Compound; Space group; Theory; Result
Al2Se2Te; I41md; PBEsol; "C33 40.05 GPa; C44 18.23 GPa; νH 0.216; longitudinal wave velocity of the polycrystalline aggregate 3.380 km/s; transverse sound velocity vt of the polycrystalline aggregate 2.033 km/s; Debye temperature ΘD from the average sound velocity 220.6 K"
CoNi2; Fmmm; PBEsol; net magnetic moment μ 0.96 μB per atom
Na2AlI3; Immm; PBEsol; bulk modulus B 18 GPa
Sr2AsBr; C2/m; r²SCAN; "theoretical density 4.124 g/cm^3; ⟨dNN⟩ 3.143 Å; avg. distance from As to its 6 NNs 3.065 Å"
SrCaBr2; R-3m; HSE06; frequency of the lowest Γ-point optical mode (negative values denote imaginary frequencies) 25.77 cm-1
Rb2LuScS4; P-3m1; r2SCAN+D3(BJ); V/N 24.7 A^3/atom
CsLi2Sb; Pmmn; LDA; V/N 29.2 A^3/atom
Sc3SiO; P4/mbm; r2SCAN+rVV10; formation energy per atom -1.72 eV atom⁻¹